Simulation summary

OH-terminated amorphous HfO2 (6.7 OH nm⁻²), reaction O-H* + Hf(MeCp)2Me(OMe) → O-Hf(MeCp)2(OMe)* + CH4 (Hf(MeCp)2Me(OMe) = methoxo(methyl)bis(methylcyclopentadienyl)hafnium) at a full inhibitor layer of butylphosphonic acid (bound by BuPO3H2 + OH* → PC4H10O3* + H2O; 3.3 per nm²), less one molecule per cell,, 1.19 nm² cell
functional: rev-vdW-DF2//r2SCAN+rVV10
remark: not checked against measurements; a product has no bond to the surface, and might desorb; a surface atom is drawn up, over an unknown barrier; one patch of a glass that a learned potential made; the separated products may be too high
reaction energy from the separated reactants to the separated products: -1.75 eV

Ru(0001) with 6.0 Cl per nm² on its terrace, etch step *RuCl + *Cl → RuCl2(g) (the Ru is an adatom, and takes Cl from the terrace), 1.01 nm² cell
functional: RPBE//r2SCAN+rVV10
remark: not checked against measurements; its electronic state is in doubt
E_rxn to the adsorbed product state: 0.07 eV
reaction energy to the adsorbed product in its most stable configuration found: -0.25 eV

a-SiO2, reaction Si-O + H2O → Si-OH + H-O of one molecule with one Si-O bond, at one 1.63 Å bond picked as typical, with the attacked Si bonded to 4 O, and the leaving O to 2 Si at an angle of 142° to the bond
functional: rev-vdW-DF2 on r2SCAN+rVV10 geometries
remark: the same calculation in r2SCAN+rVV10 missed its lab check on reaction energies; a learned potential made the glass
product-state energy with the free molecule plus empty glass as the zero of energy (negative = more stable): 0.47 eV

elementary step CH2C(O)CHC(CH)O* + O* → CH2C(O)CHC(C)O* + OH* on Mo(111)
functional: r2SCAN+rVV10//rev-vdW-DF2
remark: not checked against measurements
energy of reaction with all species adsorbed separately: -0.27 eV

SiBr2Cl2* → SiBrCl2* + Br* on the Si-terminated tetragonal MoSi2(112) surface
functional: optB88-vdW//rev-vdW-DF2
remark: not checked against measurements
energy of reaction with all species adsorbed separately: -1.56 eV

SiH3CH3* → SiH2CH3* + H* on Si-terminated HfSi(210) (b < c < a)
functional: rev-vdW-DF2
remark: not checked against measurements
energy of reaction with all species adsorbed separately: -0.11 eV

clean copper (111) surface, reaction PhNMe2 → C8H10N* + H* (by C-H scission; PhNMe2 = N,N-dimethylaniline), 0.88 nm² cell
functional: optB88-vdW//r2SCAN+rVV10
remark: not checked against measurements
reaction energy before product desorption, relative to the separated reactants, with the surface annealed: -0.42 eV

Si(100)-(2×1) slab fully H-capped at the dimers, one H per dimer atom, etch step H(g) → H (on the site's own Si), with the surface's Ge-Si parted (the first reaction of H• near the Si-Si back bond of (*Ge)(*Si)(*SiH)SiH; Ge in place of one of the site's Si neighbours), 1.18 nm² cell
functional: r2SCAN+rVV10
remark: not checked against measurements
reaction energy ΔEr from the isolated reactants to the product: -1.13 eV

the reaction Al(N(CH3)2)2(EtCp)* → Al(N(CH3)2)2* + (EtCp)* on Al/Co-terminated CoAl(110)
functional: RPBE//rev-vdW-DF2
remark: this method puts whole depositions too far uphill
energy of reaction with all species adsorbed separately: -0.62 eV

Re(0001) with 3.8 Cl/nm² on the terrace, etch step *ReCl3 + *Cl → ReCl4(g) (the Re is an adatom, and takes Cl from the terrace), 1.05 nm² cell
functional: RPBE//r2SCAN+rVV10
remark: not checked against measurements
reaction energy to the adsorbed product in its most stable configuration found: 0.45 eV

Ir(111) with 1.0 F/nm² on the terrace, etch step *IrF3 + *F → IrF4(g) (the Ir is an adatom, and takes F from the terrace), 1.02 nm² cell
functional: r2SCAN+rVV10
remark: not checked against measurements
E_rxn to the adsorbed product state: 0.53 eV
reaction energy to the adsorbed product in its most stable configuration found: 0.47 eV

reaction acac* → CH3C(O)CHC(CH2)O* + H* on Al/Ir-terminated IrAl(110), acac: acetylacetonate
functional: rev-vdW-DF2
remark: not checked against measurements
energy of reaction with all species adsorbed separately: -0.39 eV